| compound | symmetry | system | functional | volume per atom [Å³ per atom] |
|---|---|---|---|---|
| W4Mo3 | C2/m | +0.75% uniaxial strain along [001] | PET-OMat-S (machine-learned potential) | 16.1 |